DFT results

compound & symmetry & functional & volume [Å³/atom] \\
\hline
Pd$_5$Te & C2/m, #12 & r2SCAN & 16.2 \\